Computed values

Compound, System, Method, Result
the second intermediate in the aqueous cleavage of the Ge-N bond of GeF3-NHGe(OH)3 (a cluster model of the oxidised surface of a nitride of Ge) by acid hydrolysis with H3O⁺, "3 further explicit waters, etchant at 1 mol/L, associative path; at this point: adduct", ωB97M-V/SMD//B3LYP-D4, Wiberg bond index (WBI) for the Ge-N bond to the departing group 0.59; IAO partial charge of the central Ge 1.89 e; partial charge on the leaving nitrogen from intrinsic atomic orbital analysis -0.89 e; Wiberg bond index of the newly formed Ge–O bond 0.63
fourth transition state in the aqueous cleavage of the Ge-N bond of GeF3-NHGe(OH)3 (a cluster model of the oxidised surface of a nitride of Ge) by H2O2 (keeping its O-O bond), "3 further explicit waters, etchant at 1 mol/L, associative path; at this point: Ge-O forms and H transfer", ωB97M-V/SMD//B3LYP-D4, Wiberg bond index (WBI) for the Ge-N bond to the departing group 0.57; IAO partial charge of the central Ge 1.84 e; partial charge on the leaving nitrogen from intrinsic atomic orbital analysis -0.87 e; Wiberg bond order of the Ge–O bond being formed 0.04